| crystal | space group | case | theory | remark | result |
|---|---|---|---|---|---|
| gaseous Zr(iPr)(OMe)3 | - | name: isopropyltrimethoxozirconium | binary-encounter-Bethe (BEB) theory on G0W0 levels//ωB97X-D3(BJ) | not checked against measurements | electron-impact ionization rate coefficient (Maxwellian electrons, kT = 2 eV) 8.8e-16 m³/s; electron-impact ionization rate coefficient (Maxwellian electrons, kT = 3 eV) 6.5e-15 m³/s; electron-impact ionization rate coefficient (Maxwellian electrons, kT = 5 eV) 4e-14 m³/s; electron-impact ionization rate coefficient (Maxwellian electrons, kT = 10 eV) 2e-13 m³/s |
| baddeleyite (ZrO₂) | - | (Nb_Zr–F_O) defect complex, charge 0, spin 1, on the O site with 3 Zr at a mean 2.09 Å, about C1 symmetry, nucleus: O with 3 Zr at 2.13 to 2.23 Å and 1 Nb at 2.20 Å, 2.2 Å from the atom with the most spin | hybrid DFT (HSE06) | - | principal ¹⁷O hyperfine value (smallest in size) 1.45 MHz; principal ¹⁷O hyperfine value (middle in size) -2.21 MHz; principal ¹⁷O hyperfine value (largest in size) 4.70 MHz; core-polarization part of the isotropic ¹⁷O hyperfine coupling 1.32 MHz |
| hydrogenated amorphous silicon carbide (SiC:H) with 42% H (modelled as Si40C44H60) | - | one CH4 molecule, at one cell's bottleneck, in a ring of 9 Si and 9 C atoms, centred 1.29 Å from the nearest atom of the undisturbed glass, closest contact H to H 1.69 Å | rev-vdW-DF2 on r2SCAN+rVV10 geometries | not checked against measurements; the glass is a bond-switching model | barrier to permeation (highest point of the easiest path through the glass, relative to the free gas) 2.71 eV; barrier to diffusion (highest point of the easiest path through the glass, relative to the lowest site) 2.53 eV |
| monoclinic HfO2 | P21/c | S on O's site next to a vacancy of O, on the O site with 3 Hf neighbours at a mean 2.08 Å and the O site with 3 Hf neighbours at a mean 2.08 Å, net spin 1 μB at charge +3 and 0 μB at charge +2, in a metastable form at charge +2 | DD-r2SCAN | it has rearranged away from the named sites; one charge is never the lowest (negative U); from an extrapolated curve; such barriers missed their lab check, and real ones can be far lower | classical capture barrier from the configuration-coordinate curves (electron capture at charge +3) 2.17 eV |
| Na on Ru's site in amorphous Ru50Ti50 | - | mean over sites | DFT (r2SCAN) | not checked against measurements; a learned potential made the glass; only 2 sites gave a value; sites were chosen for an easy hop of the host's atom | binding energy to a neighbouring Ru vacancy (positive if they attract) 0.03 eV |
| wurtzite GaN | #186 | (Li_Ga–F_N) defect complex, charge 0, Cs symmetry, local vibrational mode: the 4th highest of 6, in a phonon gap | DFT (r2SCAN) | its lab check passed, but had no case like this | isotope shift of the harmonic wavenumber (⁶Li in place of ⁷Li at the defect's Li) 7.7 cm-1 |
| W substituting for Sc at the Σ3 (112)[1-10] symmetric tilt grain boundary in L12 Al3Sc | - | one solute atom per 1.64 nm² | DFT-PBEsol | not checked against measurements; the cut leaves faces that lie above the crystal's plain ones | Rice-Wang change in the work of separation per solute atom (negative if embrittling) (solute left where the cleavage finds it) 0.92 eV |
| hexagonal Ti₂AlN | #194 | iridium diffusion via vacancies, replacing aluminum, with an aluminum-site vacancy as its partner | DFT (r2SCAN) | - | Bader charge of Ir (at the transition state) -2.65 e; magnetic moment of Ir (at the transition state) 0 μB; relaxation volume (at the transition state) -2.3 Å³; shortest Ir-Al distance (at the transition state) 2.49 Å; shortest Ir-Ti distance (at the transition state) 2.51 Å |
| P substituted at the Ru position in non-crystalline Ru₇₂B₂₈ | - | averaged over sites | DFT (r2SCAN) | not checked against measurements; a learned potential made the glass; some hops differ from the host atom's; sites were chosen for an easy hop of the host's atom | binding energy to a neighbouring Ru vacancy (positive if they attract) 0.37 eV |
| diamond-cubic Ge | #227 | point defect Co_Ge, neutral charge state with 1 unpaired electron | PBEsol (partly with r2SCAN force constants) + T-matrix and Boltzmann transport | the same calculation in r2SCAN missed its lab check; leaves out scattering by the defect's spin or reorientation; from a small supercell, whose images affect the defect strongly; the host's gap nearly or wholly closes in this functional; sensitive to a small gap between the defect's levels | threshold defect concentration (lowering the lattice thermal conductivity at 300 K by 10%) 9.3e+18 cm⁻³; threshold defect concentration (lowering the lattice thermal conductivity at 300 K by 50%) 1.8e+20 cm⁻³ |
| wurtzite AlN | #186 | (Si_Al–B_Al) defect complex, C1 geometry, q = 0 | HSE06 at r2SCAN's lattice | - | mean distance from B to 3 N neighbours (for the defect's B) 1.592 Å; bond length Si-N (the shortest at the defect) 1.689 Å |
| reaction Ti(N(CH3)2)Cl2* → Ti(N(CH3)2)Cl* + Cl* on Si/Ti-terminated C54-TiSi2(131) (axes a < b < c) | - | - | harmonic transition-state theory on RPBE//rev-vdW-DF2 | - | log10 of the forward rate constant in s⁻¹ (200 °C) 4.7; log10 of the forward rate constant in s⁻¹ (300 °C) 6.2; log10 of the forward rate constant in s⁻¹ (400 °C) 7.2; log10 of the backward rate constant in s⁻¹ (300 °C, per site at unit coverages) 4.9 |
| α-Al₂O₃ (0001) (hydroxylated, bridging OH: 15.3 nm⁻²) | - | Si atom (in C2H7NSi; bonded to H and N, and to 2 O of the surface) of the adsorbed product of the step O-H* + O-SiH(NMe2)2* → (O)2SiH(NMe2)* + HNMe2 (earlier: SiH(NMe2)3 binds at O-H and loses NMe2 as HNMe2), surface coverage 0.73 nm⁻² | r2SCAN+rVV10 | the product may have lower forms | bond length Si-H 1.49 Å; bond length Si-N 1.79 Å; shortest bond length Si-O (to the surface) 1.63 Å; longest bond length Si-O (to the surface) 1.64 Å; height above the adsorbate-free surface's top heavy atom 0.9 Å |
| a-InGaZnO (In:Ga:Zn = 3:1:1) | - | In atom (bonded to 5 O; 3.23 Å from the defect) at an O vacancy with one H 3.9 Å away (charge -1; as H on metal; the missing O was bonded to 2 In and 1 Zn; the metals nearest to the vacant site are Ga at 1.1 Å, Zn at 1.8 Å, Zn at 2.0 Å, In at 3.3 Å and Zn at 3.4 Å) | DFT (r2SCAN) | such values missed their lab check, which had only other elements; a learned potential made the glass; it may ionize in a larger cell; metals trap two of the electrons, and in HSE06 such forms are almost never as stable as charge +1 | quadrupole coupling C_Q of ¹¹⁵In 173 MHz; field-gradient asymmetry η 0.87 |
| reaction intermediate for Si–O bond cleavage by OH⁻ in the SiO₂ cluster model SiF₃-OSi(OH)₃ in aqueous solution | - | no further explicit waters, etchant at 1 mol/L, associative path; at this point: adduct | ωB97M-V/SMD//B3LYP-D4 | - | Si-O Wiberg bond order (bond to the leaving group) 0.66; intrinsic atomic orbital charge on the central Si 2.00 e; intrinsic atomic orbital charge on the leaving O -1.03 e |
| (CH₃)₃CNH₂* → CH₃C(CH₂)(CH₃)NH₂* + H* on Rh(111) with 2.5 Me-amd per nm² | - | 1.57 nm² cell, Me-amd: N,N'-dimethylacetamidinate | optB88-vdW//rev-vdW-DF2 | the same calculation in rev-vdW-DF2 missed its lab check on clean surfaces' barriers; any barrier to entering the layer is left out | energy of the transition state relative to the gas-phase reactant -0.40 eV |
| cubic TiN (221) surface | #225 | stepped surface vicinal to Ti-ended (111), unreconstructed, first excited edge termination in PBEsol at mid-range μ, 2-fold coordinated Ti as least-coordinated atom, 0.33 fewer N atoms per period than bulk and terraces | LDA on rescaled PBEsol geometries | not checked against measurements | surface energy (chemical potentials midway between the pure elements' limits) 4.66 J/m² |
| H interstitial near the interfaces of a HfO₂/SiO₂/Si(110) gate stack | - | 1.2 Å into the Si from interface 1, the upper (110) face of Si against SiO2, bonded to 1 O at charge +1, bonded to 1 Si at charge -1 | hybrid DFT (HSE06) | one site in one model | net spin moment (charge state 0) 1 μB; length of the H atom's shortest bond, to Si (charge state 0) 1.528 Å; intrinsic atomic orbital (IAO) charge of the H atom (charge state 0) -0.12 e; largest Hirshfeld spin of one atom, on Si (charge state 0) 0.40 μB |
| β-Ga2O3 | C2/m | Re on Ga's site, charge +4, on the Ga site with 4 O at 1.84 to 1.87 Å, atom: Ga with 6 O at 1.90 to 2.33 Å, 3.7 Å from the defect | HSE06 ΔSCF on r2SCAN geometries | such values missed their lab check, which had only other elements | core-level Ga 2p binding-energy shift (relative to the same site in the perfect crystal) 1.46 eV; core-level Ga 2p binding-energy shift (relative to the mean over Ga's sites in the perfect crystal) 1.42 eV |
| Pt(acac)2 + SiHCl₃ → Pt(SiCl₃)(acac) + Hacac (gas-phase silylation) | - | Hacac: acetylacetone (enol), acac: acetylacetonate | ωB97X-D3(BJ) | an atom bridges the metal and another atom in the product | reaction entropy at 298 K and 1 bar 37.3 J/(mol K); zero-point contribution to the reaction enthalpy 1.7 kJ/mol |
| amorphous indium zinc oxide with an atomic In:Zn ratio of 1:2 | - | In atom (bonded to 6 O at 2.12 to 2.37 Å), quenched, defect-free, sample ID 3 | DFT (r2SCAN) | such values missed their lab check, which had only other elements; a learned potential made the glass | quadrupole coupling C_Q of ¹¹⁵In 184 MHz; field-gradient asymmetry η 0.56 |
| reactant complex of the gas-phase protolysis Ir(acac)(CO)2 + (CH3)2NNH2 → Ir(CH3N(CH3)NH)(CO)2 + Hacac | - | singlet; Hacac: acetylacetone (enol), acac: acetylacetonate | ωB97X-D3(BJ) | - | H-O distance (bond that the reaction forms) 2.35 Å; H-O Mayer bond order (bond that the reaction forms) 0.00 |
| rhombohedral LiTaO₃ | #161 | LiNbO₃-type, equibiaxial tensile strain in the (0001) plane, relaxed along the plane normal | DFT (r2SCAN) | - | stiffness of the softest long-wavelength acoustic wave (at 4% biaxial strain) 68.3 GPa; stiffness of the softest long-wavelength acoustic wave (at 6% biaxial strain) 13.7 GPa |
| gaseous As(vinyl)3 | - | name: trivinylarsine | binary-encounter-Bethe (BEB) theory on G0W0 levels//ωB97X-D3(BJ) | this method missed its lab check | peak total electron-impact ionization cross section 20.1 Å² |